Calculated properties

[PBEsol on HSE06 geometries] m-zirconia, La-for-Zr substitution, charge +2, spin 3/2, about C1 symmetry, nucleus: Zr with 7 O at 2.03 to 2.33 Å, 5.72 Å from the atom with the most spin (remark: a lower, rearranged state exists; the isotropic part lacks core polarization): axial hyperfine parameter b of ⁹¹Zr (defined by A∥ = a + 2b) = -1.53 MHz
[r2SCAN on HSE06 geometries] HZO (Pc), Hf vacancy, polar orthorhombic phase, Hf and Zr in alternate (001) planes, charge -1, spin 1/2, about C1 symmetry, nucleus: Zr with 7 O at 2.04 to 2.29 Å, 5.12 Å from the atom with the most spin (remark: the state is in doubt; the isotropic part lacks core polarization; in a test radical the isotropic part was over 25% off the all-electron value): axial hyperfine parameter b of ⁹¹Zr (defined by A∥ = a + 2b) = -0.09 MHz